Simulation summary

1. NiFe5O8 (R-3m): r²SCAN+U D_calc 5.18 g cm⁻³, energy above the lowest-energy combination of other phases 18 meV/atom